First-principles data

formula, space group, system, method, remark, tangential stress [GPa]
C2H4S2, Pna21, +2.25% shear strain between [010] and [100], HSE06+D3, -, 0.039
monoclinic HfTiSSe2Te, Pm, applied [001]–[010] shear of +4.5%, r2SCAN+D3(BJ), -, 1.921
tetragonal Ba2CuInO3S, P4/nmm, applied [110]–[001] shear of +3%, PET-OMAD-S (machine-learned potential), -, 1.289
magnetite (Fe3O4), Fd-3m, +3% shear strain between [110] and [001], r²SCAN, "doubtful: the cells may differ in a second way, such as a distortion that only some of them made, so their differences needn't come from the stated change", 0.911